[DFT (LDA)] Ca2Hf3O8 (C2/m) (remark: doubtful): hole effective mass (harmonic mean over directions) = 1.855 m_e
[PET-MAD-S 1.6 (machine-learned potential)] Ca2Ir2Al3 (C2/m): average volume per atom = 20 Å³/atom
[PET-OMAD-S (machine-learned potential)] RuCu3Al6 (P3m1), neutral vacancy on the Cu sublattice (VCu) (site 3 of 3), pure-element reservoirs, 30-atom supercell: defect formation enthalpy ΔH_f = 1.4 eV
[DFT (PBEsol)] Pt2NiGa (P4/mmm), Pd-on-Pt substitution (PdPt), 1 out of 16: substitution energy = 0.1 eV